Within r²SCAN with HSE06 band edges, interstitial hydrogen (H_i) in wurtz-stannite Cu2MgSiSe4 (growth conditions most conducive to defect formation) is found to have a formation energy with Fermi level in mid gap of 1.72 eV. Within r²SCAN+rVV10, the dilute limit of Mn doping in Bi-II (remark: it replaces Bi) is found to have a heat of solution from its element of 0.68 eV, a change of volume of -11.2 Å³ per solute atom and a solute moment of 4.3 μB. CsPO2S(100) [P-1] (O-terminated, with CsS beneath) was studied in r²SCAN+rVV10, where its calculated gap at face equals 4.64 eV. The (110) surface of spinel MgRh2O4 [Fd-3m] (ending in half a plane of O over half a plane of Rh, half a plane of O and MgRhO2, from the bulk band edges) was studied in r2SCAN, where its electron affinity equals 4.1 eV. A nitrogen vacancy defect (v_N) in C4H4BrN2NaO3 [C2/c] (on the 8f position with (x, y, z) = (0.25, 0.49, 0.99)) was studied in HSE06, where its transition level above valence band (+1/0) equals 1.55 eV, its transition level below conduction band (+1/0) equals 2.92 eV, its transition level above valence band (0/-1) equals 3.46 eV and its transition level below conduction band (0/-1) equals 1.01 eV. Within r2SCAN, a random substitutional alloy of Cu2Zn0.5Fe0.5SnS4 [I-42m] is found to have a mixing energy of -0.4 meV/atom, an interaction parameter of -0.014 eV per shared site, a net spin moment of 0.00 μB/atom, a density of 4.57 g/cm³ and a volume above Vegard's law of -0.1 %. Within HSE06, a substitutional magnesium impurity at the indium site (Mg_In) in CdInSbTe [R3m] is found to have a transition level above valence band (0/-1) of 0.03 eV and a transition level below conduction band (0/-1) of 0.78 eV. The (001) surface of BaCaCoN2 [C2/m] (ending in Ba over N, from the bulk band edges) was studied in HSE06 (remark: The ionisation energy lies outside the usual range, so it may be wrong), where its ionization energy equals 1.5 eV. HoAgPb(0001) [P63mc] (terminated by half a plane of Ho, with Ag beneath and, on the other side, terminated by half a plane of Ho, with Pb beneath) was studied in r2SCAN, where its mean surface energy equals 1.20 J/m² and its mean tensile surface stress averaged over directions equals -0.6 N/m. Within r2SCAN, Be2GeSiN4 [I-4] is found to have a volume of 9 Å³/atom. Within r²SCAN+rVV10 with HSE06 band edges, Zn on Mg's site in MgCd2ZnTe4 [I-4] (in the growth that favours it most) is found to have a formation energy with Fermi level at valence band top (charge 0) of 0.01 eV. MnFeCuGe2(001) [Pmma] (terminated by half a plane of Cu, with Fe beneath) was studied in r2SCAN, where its outer atoms move out from slab middle (Cu) equals -0.64 Å.